{"formula": "fluorite-type cobalt disilicide", "sg": "Fm-3m, no. 225", "case": "Ga interstitial defect (Ga_i)", "xc": "r2SCAN", "total magnetic moment of the cell with one extra Ga atom relative to the pristine cell [μB]": 0.00}
{"formula": "Co3Pt5", "sg": "Cmmm, no. 65", "case": "Ga interstitial defect (Ga_i)", "xc": "r2SCAN", "total magnetic moment of the cell with one extra Ga atom relative to the pristine cell [μB]": -0.36}